Q: What does PBEsol ΔSCF on r²SCAN+rVV10 geometries give for a surface O atom (bonded to Si, and to Zr of the adsorbate; 0.6 Å below the adsorbate-free surface's top heavy atom) beside reacted Zr(NEtMe)4 (split into C9H24N3Zr (on O and Si) and C3H8N (on Si)) on dried amorphous SiO2, with strained, exposed Si and 1.4 free OH per nm² (coverage 0.69 per nm²) (remark: its lab check passed, but had no case like this; one small patch, and a learned potential made the glass; the surface is metastable, as it has a lower form; other products may be lower)?
A: The core-level O 1s binding energy (from the vacuum level of the adsorbate-free surface, calibrated to one measured line) is 535.96 eV and the core-level O 1s binding-energy shift (relative to the substrate's own line) is -2.21 eV.

Q: What does r²SCAN ΔSCF on r²SCAN+rVV10 geometries give for a surface O atom (bonded to 4 Hf; 2.8 Å below the adsorbate-free surface's top heavy atom) beside reacted acetic acid (split into C2H3O (on Hf and O) and OH (on Hf)) on bare m-HfO2(001) surface (θ = 0.95 nm⁻²) (remark: its lab check passed, but had no case like this; the surface is metastable, as it has a lower form; other products may be lower)?
A: The core-level O 1s binding energy (from the vacuum level of the adsorbate-free surface, calibrated to one measured line) is 536.29 eV, the core-level O 1s binding-energy shift (relative to the substrate's own line) is 0.24 eV, the initial-state part of the O 1s shift (relative to the substrate's own line) is 0.20 eV and the final-state (screening) part of the O 1s shift (relative to the substrate's own line) is 0.04 eV.

Q: What does PBEsol ΔSCF on r²SCAN+rVV10 geometries give for a surface O atom (bonded to Al, and to Si of the adsorbate; accepting an H bond from O; level with the adsorbate-free surface's top heavy atom) beside the adsorbed product of the step O-H* + SiMe3(NMe2) → O-SiMe3* + HNMe2 on hydroxylated (1-102) surface of α-Al2O3 with OH coverages of 4.1 nm⁻² (terminal) and 4.1 nm⁻² (bridging) (θ = 0.82 nm⁻²) (remark: its lab check passed, but had no case like this; the product may have lower forms)?
A: The core-level O 1s binding energy (from the vacuum level of the adsorbate-free surface, calibrated to one measured line) is 535.34 eV and the core-level O 1s binding-energy shift (relative to the substrate's own line) is -0.53 eV.